First-principles data

With r2SCAN+rVV10, we obtain for tetragonal strontium bismuth nitride (Sr₅Bi₃N) (space group I4/mcm) a density of 5.95 g/cm³, an energy above competing phases of 42 meV/atom and a cohesive energy of 3.50 eV/atom.